DFT results

Na2CaVO(PO4)2 [Pnma, orthorhombic] / HSE06 / theoretical minimum direct band gap: 4.11 eV
C9H7N3O [C2/c] / HSE06 / theoretical minimum direct band gap: 3.59 eV / theoretical electronic band gap Eg with SOC included: 3.59 eV
BaZrH2Cl8 [P-1, triclinic] / r2SCAN+rVV10 / theoretical minimum direct band gap: 3.77 eV
NaCa2ReN4 [Pmn21, orthorhombic] / HSE06 / theoretical minimum direct band gap: 3.94 eV / theoretical electronic band gap Eg with SOC included: 3.78 eV / theoretical SOC-corrected minimum direct gap: 3.87 eV